At the r2SCAN+rVV10 level, the (10-1) face of monoclinic ThC2 shows an E_surf of 1.25 J m-2. At the r2SCAN+rVV10 level, Pd6S [P-31c] shows a magnetic moment per atom of 0.00 μ_B/atom. According to r2SCAN+rVV10, Sr2Bi2Te5 [P-3m1] has a crystal density of 6.30 g/cm³, an energy above the convex hull of competing phases of 37 meV/atom and a cohesive energy Ec of 3.39 eV/atom. At the DFT-PBEsol level, Ga7AlBi8 [F-43m] shows a crystal density of 7.14 g/cm³ and a density of states at the Fermi energy of 0.09 per eV per atom. At the DFT (r2SCAN) level, Bi2Ge3O9 [P63/m] shows a magnetic moment per atom of 0.00 μ_B/atom. According to spin-polarised G0W0 from HSE06 (with r2SCAN+U's spin-orbit coupling added), layered perovskite Rb2MnF4 (start: HSE06) has an Eg (HSE06+G0W0+SOC) of 7.34 eV, a splitting between majority- and minority-spin CBMs (HSE06-based G0W0, SOC included) of 0.00 eV and a separation between the CBM and the lowest empty d state in spin-orbit-corrected one-shot GW starting from HSE06 of 2.28 eV. According to DFT (r2SCAN), a neutral vacant nickel site (VNi) in L11 NiCu has a ΔM_tot per vacancy of 0.10 μ_B. According to DFT (r2SCAN), Sc11Ga20WO48 [F222] has a ΔHf of -2.60 eV/atom. At the DFT (r2SCAN) level, Fe3Ni13 [Im-3m] shows a root-mean-square band velocity at EF of 4.72 10⁵ m/s, a plasma frequency ωp along a of 6.16 eV, a plasma frequency ωp along b of 6.16 eV and a plasma frequency ωp along c of 6.16 eV. According to r2SCAN+rVV10, the (001) surface of AgMgGaTe3 [C222] has a semi-local DFT ionization potential (IP) of 5.41 eV and an electron affinity (semilocal DFT) of 4.57 eV. At the DFT (r2SCAN) level, Ba4YCuW2O12 [R-3m] shows an area-averaged γ of the equilibrium crystal shape (ECS) of 0.79 J m-2, a surface area fraction of the dominant form on the equilibrium crystal shape of 40 %, a flatness of the minimum-surface-energy crystal shape of 1.48, an elongation of the equilibrium crystal habit of 1, a sphericity of the Wulff shape of 0.88 and an energy of formation of a 5 nm nanocrystal of -2.770 eV/atom. According to DFT (r2SCAN), the (221) face of B2 ZrCo has an E_surf of 2.21 J m-2. At the DFT (r2SCAN) level, the (001) face of Ba2AgScO4 [P4/mmm] (remark: may be polar) shows an E_surf of 1.04 J m-2. At the DFT (r2SCAN) level, hemimorphite (Zn4Si2O7(OH)2·H2O) shows a magnetic moment per atom of 0.00 μ_B/atom. According to r2SCAN+U+rVV10, Cu2ZnO4 [I41/amd] has an average volume per atom of 10.7 Å^3/atom. According to DFT (r2SCAN), TaCo47Ga16 [Fmm2] has a ΔHf of -0.09 eV/atom. At the r2SCAN+rVV10 level, Ga3SiCN3 [Pmn21] shows an average volume per atom of 11.0 Å^3/atom. At the r2SCAN+U level, Mg3Fe4V6O24 [P-1] shows a bulk modulus B of 97 GPa. According to DFT (r2SCAN), an isolated Ir impurity in CoGa2 [P4/mmm] has a dilute heat of solution of Ir of -0.72 eV, an E_sol(Ir) at the solubility limit of 0.53 eV, a change in crystal volume on incorporating a single iridium impurity of 9.2 Å3 and a solute–vacancy binding energy of iridium of 0.12 eV. According to r2SCAN, quasi-harmonic to first order, FeSi4P4 [P1] has a r2SCAN-calculated average linear thermal expansivity at T = 300 K of 5.5 ppm/°C, a mean linear CTE (300–1000 K, r2SCAN) of 6.6 ppm/°C, a mode-averaged Grüneisen parameter at 300 K calculated with the r²SCAN functional of 0.94 and a (∂P/∂T)_V at 300 K (r2SCAN) of 1.94 MPa/K. According to r2SCAN+rVV10, Hg4SiSe6 [Cc] has a surface area fraction of the dominant form on the equilibrium crystal shape of 25 %. According to evGW0, NaSbO2 [C2/c] has a computed energy band gap of 3.28 eV. At the r2SCAN+rVV10 level, AgPbBr3 [R3c] shows an average volume per atom of 31.1 Å^3/atom. According to DFT (r2SCAN), YMnCo3B [P6/mmm] has an average volume per atom of 12.9 Å^3/atom.